Calculated properties

r2SCAN+rVV10 predicts that a free-standing 2D crystal of WS2 (tungsten disulfide) (bilayer, 180° twist, S on top of W) has a VBM depth below vacuum of 5.45 eV.

PBEsol+D3 gives a free-standing 2D crystal of SnS2 (tin disulfide) a VBM depth below vacuum of 6.83 eV.

PBE+D3(BJ) predicts that a free-standing 2D crystal of BiSbSeTe2 (bilayer, 0° twist, Te atop Se) (remark: doubtful) has a VBM depth below vacuum of 4.88 eV.

LDA gives a free-standing 2D crystal of ordered InSe0.5S0.5 (remark: doubtful) a VBM depth below vacuum of 6.50 eV.